Simulation summary

r2SCAN gives Y2Cu2O5 in Pnma a magnetic ordering temperature in the mean-field approximation of 222 K and a Weiss constant θ of -127 K. r2SCAN+rVV10 gives C14H22Cu3O16S2 in P-1 a magnetic ordering temperature in the mean-field approximation of 83 K, a Weiss constant θ of -26 K, a magnon band width of 58 meV and a speed of the fastest magnons of 11 km s⁻¹.